First-principles data

Calculations on a nearest-neighbor F_{N}–Ge_{Ga} pair in wurtzite GaN (net magnetization 1 μB (q = +2), 0 μB (q = +1)) with HSE06 (remark: one charge is never the lowest (negative U); the pair isn't bound at some charges; such barriers missed their lab check, and real ones can be far lower) yield a nonradiative electron capture barrier in the Marcus approximation, charge state +2 before capture of 0.16 eV, a classical hole capture barrier at charge +1 from the configuration coordinate diagram of 0.06 eV and a non-radiative hole-capture barrier by Marcus theory, starting from charge state +1 of 0.04 eV.

With ωB97M-V/C-PCM//B3LYP-D4, we obtain for the aqueous cleavage of the Si-Si bond of Si(OSiH3)(SiH3)(OH)-SiH3 (a cluster model of silicon with oxygen) by F⁻ (3 further explicit waters, etchant at 1 mol/L, associative path) (remark: this method missed its lab check; the change with temperature is unreliable) a log₁₀(k_TST/s⁻¹) per bond (80 °C, [etchant] = 1 M) of 6.5.

Calculations on H_i close to the Ge(001)–HfO₂ boundary (3.9 Å into the Ge from interface 1, the upper (001) face of Ge against HfO2, bonded to 1 Ge at charge +1, bonded to 1 Ge at charge -1, Fermi level at the VBM of Ge, against H2 molecules) with HISS (remark: one site in one model; its depth differs with its charge; not checked against measurements) yield an E^f (q = -1) of 2.16 eV.

Calculations on the cleavage of the Ti–O bond by aqueous F⁻ in the Ti(OH)₃-OTi(OH)₃ cluster model of TiO₂ (4 additional explicit water molecules, 1 M etchant, pathway in which the metal first binds the incoming group) with ωB97M-V/SMD//B3LYP-D4 (remark: this method missed its lab check; includes the metal's uptake of water; the metal may hold too few waters; forms with a further bridge, which can be much lower, were left out) yield a ΔE_elec of the reactant complex vs. separated reactants of -78.9 kJ/mol, an electronic energy of the first transition state (Ti-F bond formation) relative to the separated reactants of -77.7 kJ/mol, an INT electronic energy vs. separated reactants (non-water ligand added to metal, target bond unbroken) of -117.1 kJ/mol, an electronic energy of the second saddle point (Ti-O breaking) relative to the separated-reactant asymptote of -76.4 kJ/mol and an electronic energy of the product complex relative to the isolated reactants of -83.7 kJ/mol.

Calculations on the gas-phase ligand exchange GaH2(CH3) + AlH3 → GaH3 + AlH2(CH3) with r2SCAN-D4//ωB97X-D3(BJ) (remark: not checked against measurements) yield an enthalpy change of the reaction at 298 K of -13.4 kJ/mol.

With ωB97M-V//ωB97X-D3(BJ), we obtain for the gas-phase dissociation Sc(tBu)Cl2 → Sc(tBu)Cl + Cl (remark: not checked against measurements) a bond dissociation energy at 0 K of 5.37 eV.

With RPBE on rescaled r2SCAN geometries, we obtain for the Pᵢ defect in WSi₂ (I4/mmm, tetragonal) (minimum-energy P site, neighbors: 4 Si and 3 W, Si dislodged from host lattice sites, PH₃ precursor giving off H₂) (remark: not checked against measurements) a solution energy E_sol excluding zero-point energy of 6.39 eV and a ZPE-corrected solution energy (ZPE from r2SCAN) of 6.24 eV.

Calculations on an O atom (bonded to 3 Ga; 2.69 Å from the defect) at an O vacancy holding two H (charge 0; as two H on metals; the missing O was bonded to 3 Ga; nearest metals Ga at 1.6 Å, Ga at 2.0 Å, Ga at 2.1 Å, Ga at 3.0 Å and Ga at 3.6 Å) in Ga₂O₃ in the amorphous state with LAK on r2SCAN geometries (remark: such values missed their lab check; a learned potential made the glass) yield a ¹⁷O NMR quadrupolar coupling parameter C_Q of 4.39 MHz.

Calculations on a C atom (bonded to N and Al of the surface) of reacted CF2 (split into C (on Al and N) and 2 × F (on Al)) on AlN (0001) face with adsorbed fluorine (F/top-layer Al atomic ratio = 0.75) (θ = 1.00 nm⁻²) with r2SCAN on r2SCAN+rVV10 geometries (remark: the slab has an unscreened polarization field; other products may be lower; less sure, as electrons probably drifted into a level that the hole pulls down) yield a Q_Bader of C (final state, incl. core-hole charge) of -0.02 e and a core-hole-induced increase in the adsorbate's Bader electron count (overestimates CT) of 1.69.

Calculations on the elementary step AlHI₂* → AlI₂* + H* on D0₂₃-type ZrAl₃(110) with Al termination with harmonic transition-state theory on rev-vdW-DF2 (remark: this method missed its lab check on barriers) yield a log10(kf/s⁻¹) at 200 °C of 10.4, a log10(kf/s⁻¹) at 300 °C of 11.0, a log10(kf/s⁻¹) at 400 °C of 11.4, a log10(k_rev/s⁻¹) at 300 °C, per site at unit coverages of 11.7 and a common logarithm of the reaction probability per molecule striking the surface from the gas at 300 °C of 0.0.

With r2SCAN, we obtain for an O atom (bonded to 2 Ga and 1 Zn; 3.05 Å from the defect) at interstitial H (charge -1; as H on metal; nearest metals Ga at 1.5 Å, Ga at 2.4 Å, Ga at 2.6 Å, Ga at 3.0 Å and Ga at 3.1 Å) in non-crystalline Ga-Zn oxide of metal composition Ga:Zn = 5:1 (remark: not checked against measurements; a learned potential made the glass; usually not the lowest form at this charge; without the cell's charged background, about 0.2 eV higher per unit of positive charge; with the core hole its sign may differ) an initial-state O 1s core-level shift (CLS) from the mean O binding energy in the defect-free film of -0.01 eV and an initial-state ΔBE(O 1s) vs. the same atom without the defect of -0.16 eV.

Calculations on an O atom (neighbours Ga at 1.81 Å (which has 4 O), Ga at 1.86 Å (4 O), Zn at 2.00 Å (4 O)) in a-InGaZnO₄ at a low density of 5.24 g/cm³ (quenched structure 8, no defects, broadening of 1 eV, energy axis shifted so the ZnO peak matches experiment) with LAK with a full core hole on r2SCAN geometries (remark: such values missed their lab check; a learned potential made the glass) yield a photon energy at which the O K-edge absorption cross section first reaches 0.25 Mb of 532.56 eV, an intensity-weighted mean energy of the O K-edge absorption (528–548 eV) of 538.57 eV, an O K-edge NEXAFS peak position (1st of 2) of 535.1 eV and an O K-edge absorption peak energy (2nd of 2 peaks) of 538.9 eV.